Formula & System & Method & Shortest nonbonded C···O distance between adsorbate C and surface O [Å] & Largest change in C–O bond distance upon adsorption [Å] \\
\hline
adsorbed CO$_2$ on alpha-quartz SiO$_2$(0001), 9.7 geminal SiOH/nm² & coverage 0.70 per nm², intact & r2SCAN+rVV10 & 2.91 & 0.003 \\